| compound | space group | functional | mass density [g/cm³] | average nearest-neighbor distance [Å] | cell length a [Å] | cell length b [Å] | cell parameter along the c axis [Å] | mean interatomic distance between germanium and its 3 nearest neighbouring atoms [Å] |
|---|---|---|---|---|---|---|---|---|
| ordered Sn0.75Ge0.25O | No. 1 | r2SCAN+rVV10 | 5.643 | 2.004 | 4.975 | 5.264 | 5.539 | 1.906 |